Simulation summary

formula & case & method & remark & result \\
\hline
Y2O3(111) (bixbyite, hydroxylated, bridging OH: 3.1 nm⁻²) & C atom (in C6H6N; bonded to H and 2 C, and to Y of the surface; one of 2 alike) of the adsorbed product of the step OH* + aniline → NHPh* + H2O, adsorbed at a surface density of 0.52 × 10¹⁴ per cm² & HSE06 ΔSCF on r2SCAN+rVV10 geometries & its lab check passed, but had no case like this; the product may have lower forms & E_B(C 1s) (adsorbate-free surface E_vac = 0, calibrated to one experimental line) 288.37 eV \\
clean (110) surface of molybdenum & C atom (bonded to 3 F and C; C-F 1.33 to 1.38 Å, C-C 1.50 Å) of intact adsorbed hexafluoroacetylacetone (enol), adsorbed at a surface density of 0.89 × 10¹⁴ per cm² & r2SCAN ΔSCF on r2SCAN+rVV10 geometries & its lab check passed, but had no case like this & C 1s core-level binding energy (CLBE, Fermi-level reference, aligned to one measured peak) 291.95 eV \\
dehydrated a-SiO2 (strained, exposed Si sites, 1.4 free OH nm⁻²) & C atom (bonded to 3 H and N; one of 2 alike) of intact adsorbed HNMe2, adsorbed at a surface density of 0.69 × 10¹⁴ per cm² & PBEsol ΔSCF on r2SCAN+rVV10 geometries & its lab check passed, but had no case like this; one small patch, and a learned potential made the glass; the surface is metastable, as it has a lower form & E_B(C 1s) (adsorbate-free surface E_vac = 0, calibrated to one experimental line) 292.47 eV \\
Ir(111), with a quarter layer of O in fcc hollows (2×2) & C atom (bonded to H and 2 C; one of 4 alike) of intact adsorbed benzotriazole, coverage 0.98 per nm² & PBEsol ΔSCF on r2SCAN+rVV10 geometries & its lab check passed, but had no case like this; a charge-transfer final state, so the main line may lie higher & C 1s core-level binding energy (CLBE, Fermi-level reference, aligned to one measured peak) 284.44 eV \\
Si(100)-(2×1), with one Cl on each dimer atom & C atom (in CH3; bonded to 3 H, and to Si of the surface) of reacted AlMe3 (split into C2H6AlCl (with Cl from the slab, with no bond to the surface) and CH3 (on Si)), coverage 0.85 per nm² & HSE06 ΔSCF on r2SCAN+rVV10 geometries & its lab check passed, but had no case like this; other products may be lower & E_B(C 1s) (adsorbate-free surface E_vac = 0, calibrated to one experimental line) 289.46 eV \\
bare NiAl(110) & C atom (bonded to 3 H and C; one of 2 alike) of intact adsorbed SiH3(NEt2), coverage 1.08 per nm² & r2SCAN ΔSCF on r2SCAN+rVV10 geometries & its lab check passed, but had no case like this; the hole is probably overscreened in this small cell & C 1s core-level binding energy (CLBE, Fermi-level reference, aligned to one measured peak) 285.04 eV \\
hydroxylated (0001) surface of hexagonal La2O3 with 10.0 OH groups per nm² & C atom (in C2H5S; bonded to 2 H, C and S) of the adsorbed product of the step OH* + EtSH → SEt* + H2O, adsorbed at a surface density of 0.83 × 10¹⁴ per cm² & r2SCAN ΔSCF on r2SCAN+rVV10 geometries & its lab check passed, but had no case like this; one of several forms of this termination; the surface is metastable, as it has a lower form; the product may have lower forms; a little less sure, as it converged slowly & E_B(C 1s) (adsorbate-free surface E_vac = 0, calibrated to one experimental line) 289.31 eV \\
hydroxyl-covered (0001) face of alpha-Al2O3 bearing 15.3 bridged OH groups per square nanometre & C atom (in C6H16HfN2; bonded to 2 H, N and C; C-N 1.45 Å, C-C 1.53 Å) of the adsorbed product of the step O-H* + O-Hf(NEtMe)3* → (O)2Hf(NEtMe)2* + HNEtMe (earlier: Hf(NEtMe)4 binds at O-H and loses NEtMe as HNEtMe), adsorbed at a surface density of 0.73 × 10¹⁴ per cm² & r2SCAN ΔSCF on r2SCAN+rVV10 geometries & its lab check passed, but had no case like this; the product may have lower forms & E_B(C 1s) (adsorbate-free surface E_vac = 0, calibrated to one experimental line) 289.99 eV \\
clean RuAl(110) surface & C atom (in C12H13Ru; bonded to H and 2 C, and to 2 Ru of the surface) of reacted (benzene)(1,3-cyclohexadiene)ruthenium (split into C12H13Ru (on Al and Ru) and H (on Ru)), adsorbed at a surface density of 1.00 × 10¹⁴ per cm² & PBEsol ΔSCF on r2SCAN+rVV10 geometries & its lab check passed, but had no case like this; other products may be lower & C 1s core-level binding energy (CLBE, Fermi-level reference, aligned to one measured peak) 284.85 eV \\
a-HfO2 (6.7 OH/nm²) & C atom (bonded to 3 H and Si; one of 3 alike) of intact adsorbed SiMe3(OMe), adsorbed at a surface density of 0.84 × 10¹⁴ per cm² & HSE06 ΔSCF on r2SCAN+rVV10 geometries & its lab check passed, but had no case like this; one small patch, and a learned potential made the glass & E_B(C 1s) (adsorbate-free surface E_vac = 0, calibrated to one experimental line) 289.02 eV \\
gaseous (diethylamino)trimethylsilane (SiMe3(NEt2)) & C atom (bonded to 3 H and C; one of 2 alike), free molecule & HSE06 ΔSCF on r2SCAN+rVV10 geometries & - & vacuum-referenced C 1s core-level binding energy calibrated against one experimental peak 290.22 eV; C 1s CLS relative to C coordinated to 4 H in an isolated CH4 molecule -0.62 eV \\
gaseous triisopropoxyborane (B(OiPr)3) & C atom (bonded to 3 H and C; one of 6 alike), free molecule & RPBE ΔSCF on r2SCAN+rVV10 geometries & - & vacuum-referenced C 1s core-level binding energy calibrated against one experimental peak 290.25 eV; C 1s CLS relative to C coordinated to 4 H in an isolated CH4 molecule -0.59 eV \\
a-InGaZnO4 (6.9 OH/nm²) & C atom (bonded to H and 2 C; one of 5 alike) of intact adsorbed aniline, adsorbed at a surface density of 0.86 × 10¹⁴ per cm² & r2SCAN ΔSCF on r2SCAN+rVV10 geometries & its lab check passed, but had no case like this; one small patch, and a learned potential made the glass; the surface is metastable, as it has a lower form & E_B(C 1s) (adsorbate-free surface E_vac = 0, calibrated to one experimental line) 289.83 eV \\
Ru(0001)-(2×2) with 0.25 ML of O in hcp sites & C atom (bonded to 3 H and C) of intact adsorbed MeCHO, adsorbed at a surface density of 0.99 × 10¹⁴ per cm² & RPBE ΔSCF on r2SCAN+rVV10 geometries & the hole is probably overscreened in this small cell & C 1s core-level binding energy (CLBE, Fermi-level reference, aligned to one measured peak) 285.63 eV \\
clean (111) surface of copper & C atom (bonded to H, C and S; one of 2 alike) of intact adsorbed thiophene, adsorbed at a surface density of 1.14 × 10¹⁴ per cm² & r2SCAN ΔSCF on r2SCAN+rVV10 geometries & its lab check passed, but had no case like this & C 1s core-level binding energy (CLBE, Fermi-level reference, aligned to one measured peak) 284.78 eV \\
AlN(0001), with NH2 on three in four of the top Al atoms and NH3 on the rest & C atom (in C4HF5; bonded to 2 F and C) of reacted hexafluorobutadiene (split into C4HF5 (with H from the slab, on N) and F (with no bond to the surface)), coverage 1.00 per nm² & PBEsol ΔSCF on r2SCAN+rVV10 geometries & its lab check passed, but had no case like this; the slab has an unscreened polarization field; the slab's own field lowers the top's lines by roughly 0.55 eV against the substrate's; other products may be lower & E_B(C 1s) (adsorbate-free surface E_vac = 0, calibrated to one experimental line) 293.19 eV \\
gaseous dicarbonyl(cyclopentadienyl)(ethyl)ruthenium (RuCpEt(CO)2) & C atom (bonded to 3 H and C), free molecule & PBEsol ΔSCF on r2SCAN+rVV10 geometries & its lab check passed, but lacked some of these elements & vacuum-referenced C 1s core-level binding energy calibrated against one experimental peak 290.16 eV; C 1s CLS relative to C coordinated to 4 H in an isolated CH4 molecule -0.68 eV \\
bare TiN(100) & C atom (bonded to 2 O and C, and to N of the surface) of intact adsorbed tBuCOOH, coverage 0.86 per nm² & RPBE ΔSCF on r2SCAN+rVV10 geometries & its lab check passed, but had no case like this; at best metastable, as a reacted form is lower; the hole is probably overscreened in this small cell & C 1s core-level binding energy (CLBE, Fermi-level reference, aligned to one measured peak) 288.37 eV \\
NH2/NH-terminated β-Si3N4(0001) with 6.0 NH2 nm⁻² and 6.0 NH nm⁻² & C atom (in C4H14N3Zr; bonded to 3 H and N; one of 4 alike) of the adsorbed product of the step N-Zr(NMe2)3* + NH3 → N-Zr(NH2)(NMe2)2* + HNMe2 (earlier: Zr(NMe2)4 binds at N-H and loses NMe2 as HNMe2), adsorbed at a surface density of 0.67 × 10¹⁴ per cm² & PBEsol ΔSCF on r2SCAN+rVV10 geometries & its lab check passed, but had no case like this; the product may have lower forms & E_B(C 1s) (adsorbate-free surface E_vac = 0, calibrated to one experimental line) 289.20 eV \\
bare C54-TiSi2(001) & C atom (bonded to H and 2 C, and to Ti of the surface) of intact adsorbed MgCp2, coverage 0.64 per nm² & RPBE ΔSCF on r2SCAN+rVV10 geometries & its lab check passed, but had no case like this; the thin slab distorts; the surface is metastable, as it has a lower form; partly dissociated, with a bond stretched by over 18% & C 1s core-level binding energy (CLBE, Fermi-level reference, aligned to one measured peak) 284.09 eV \\
hydroxylated m-ZrO2(-111) slab with 4.5 bridge-bonded OH per nm² of surface & C atom (in C6H18N3O3Zr; bonded to 2 H, N and O) of the adsorbed product of the step O-Zr(NMe2)3* + O3 → O-Zr(NMe2)2(NMeCH2-OOOH)* (earlier: Zr(NMe2)4 binds at O-H and loses NMe2 as HNMe2), adsorbed at a surface density of 0.75 × 10¹⁴ per cm² & HSE06 ΔSCF on r2SCAN+rVV10 geometries & its lab check passed, but had no case like this; the product may have lower forms & E_B(C 1s) (adsorbate-free surface E_vac = 0, calibrated to one experimental line) 291.91 eV \\
Ge(100)-(2×1) with every dimer capped by one OH and one H, the OH groups aligned on one side of the row & C atom (in C3H9Si; bonded to 3 H and Si; one of 3 alike) of reacted SiMe3Cl (split into C3H9Si (on O) and Cl (with no bond to the surface)), adsorbed at a surface density of 0.78 × 10¹⁴ per cm² & HSE06 ΔSCF on r2SCAN+rVV10 geometries & its lab check passed, but had no case like this; other products may be lower & E_B(C 1s) (adsorbate-free surface E_vac = 0, calibrated to one experimental line) 289.16 eV \\